We ran r2SCAN on Hf2Ni2Pt [P4/mbm] and found that its average Bader volume per Hf atom is 12.8 Å³, its average Bader volume per Ni atom is 14.5 Å³ and its average Bader volume per Pt atom is 22.3 Å³.
We ran r2SCAN+rVV10 on Ca5SbP2 [#140] and found that its average Bader volume per Ca atom is 15.6 Å³, its average Bader volume per Sb atom is 55.9 Å³ and its average Bader volume per P atom is 35.8 Å³.
When PdAg2Zn [P4/mmm] is calculated with r2SCAN, the average Bader volume per Pd atom is 17.4 Å³, the average Bader volume per Ag atom is 16.3 Å³ and the average Bader volume per Zn atom is 12.7 Å³.
We ran r2SCAN on CoSrGe2 [#63] and found that its average Bader volume per Sr atom is 18.0 Å³, its average Bader volume per Co atom is 15.4 Å³ and its average Bader volume per Ge atom is 22.7 Å³.
When Zr2Ta4Ga3C3 [C2/c] is calculated with r2SCAN, the average Bader volume per Zr atom is 13.8 Å³, the average Bader volume per Ta atom is 14.0 Å³, the average Bader volume per Ga atom is 19.9 Å³ and the average Bader volume per C atom is 11.9 Å³.
We ran r2SCAN on SnZr3S [#62] and found that its average Bader volume per Zr atom is 17.4 Å³, its average Bader volume per Sn atom is 30.7 Å³ and its average Bader volume per S atom is 20.9 Å³.
We ran r2SCAN on Zn2Sr2Ba [#15] and found that its average Bader volume per Ba atom is 37.7 Å³, its average Bader volume per Sr atom is 37.6 Å³ and its average Bader volume per Zn atom is 41.4 Å³.
When RhCa4Sr [#71] is calculated with r2SCAN, the average Bader volume per Sr atom is 40.7 Å³, the average Bader volume per Ca atom is 31.2 Å³ and the average Bader volume per Rh atom is 63.6 Å³.
When BaYCuTe3 [Cmcm] is calculated with r2SCAN+rVV10, the average Bader volume per Ba atom is 28.0 Å³, the average Bader volume per Y atom is 16.0 Å³, the average Bader volume per Cu atom is 16.3 Å³ and the average Bader volume per Te atom is 41.6 Å³.
We ran r2SCAN on InZnZr [#65] and found that its average Bader volume per Zr atom is 16.9 Å³, its average Bader volume per Zn atom is 18.1 Å³ and its average Bader volume per In atom is 23.7 Å³.
We ran r2SCAN+rVV10 on AlLa3Se6 [#36] and found that its average Bader volume per La atom is 22.2 Å³, its average Bader volume per Al atom is 6.5 Å³ and its average Bader volume per Se atom is 36.4 Å³.
We ran r2SCAN on YSm2Rb3O6 [#12] and found that its average Bader volume per Rb atom is 23.6 Å³, its average Bader volume per Sm atom is 16.0 Å³, its average Bader volume per Y atom is 12.9 Å³ and its average Bader volume per O atom is 16.3 Å³.
When GaAg3La6 [#11] is calculated with r2SCAN, the average Bader volume per La atom is 27.5 Å³, the average Bader volume per Ag atom is 31.8 Å³ and the average Bader volume per Ga atom is 34.7 Å³.
When MnSrCs2Br6 [#164] is calculated with r2SCAN+U+rVV10, the average Bader volume per Cs atom is 41.0 Å³, the average Bader volume per Sr atom is 18.8 Å³, the average Bader volume per Mn atom is 12.3 Å³ and the average Bader volume per Br atom is 40.8 Å³.
When YRhB4 [Pbam] is calculated with r2SCAN, the average Bader volume per Y atom is 12.5 Å³, the average Bader volume per Rh atom is 14.4 Å³ and the average Bader volume per B atom is 8.6 Å³.
We ran r2SCAN on Pt4MnSc3 [#123] and found that its average Bader volume per Sc atom is 9.9 Å³, its average Bader volume per Mn atom is 10.9 Å³ and its average Bader volume per Pt atom is 23.9 Å³.
We ran r2SCAN on Al2AuPd4Y [#139] and found that its average Bader volume per Y atom is 13.6 Å³, its average Bader volume per Pd atom is 20.2 Å³, its average Bader volume per Au atom is 21.8 Å³ and its average Bader volume per Al atom is 6.1 Å³.
We ran r2SCAN+rVV10 on U2LaK3Te6 [#12] and found that its average Bader volume per K atom is 22.4 Å³, its average Bader volume per La atom is 23.8 Å³, its average Bader volume per U atom is 24.8 Å³ and its average Bader volume per Te atom is 51.4 Å³.
When Zr3Pd [Pm-3n] is calculated with r2SCAN, the average Bader volume per Zr atom is 18.2 Å³ and the average Bader volume per Pd atom is 27.2 Å³.
When MoNb5Ta4 [#123] is calculated with r2SCAN, the average Bader volume per Ta atom is 18.7 Å³, the average Bader volume per Nb atom is 16.8 Å³ and the average Bader volume per Mo atom is 18.7 Å³.
When CuK2Br4 [#123] is calculated with r2SCAN+U+rVV10, the average Bader volume per K atom is 21.2 Å³, the average Bader volume per Cu atom is 16.8 Å³ and the average Bader volume per Br atom is 38.8 Å³.
We ran r2SCAN on Sr3Mg2In3 [Cmcm] and found that its average Bader volume per Sr atom is 23.5 Å³, its average Bader volume per Mg atom is 13.2 Å³ and its average Bader volume per In atom is 53.5 Å³.
When KBa4Sb3O [I4/mcm] is calculated with r2SCAN+rVV10, the average Bader volume per K atom is 22.9 Å³, the average Bader volume per Ba atom is 30.3 Å³, the average Bader volume per Sb atom is 53.4 Å³ and the average Bader volume per O atom is 19.2 Å³.
We ran r2SCAN on IrTi6Te2 [#189] and found that its average Bader volume per Ti atom is 12.5 Å³, its average Bader volume per Ir atom is 28.2 Å³ and its average Bader volume per Te atom is 29.2 Å³.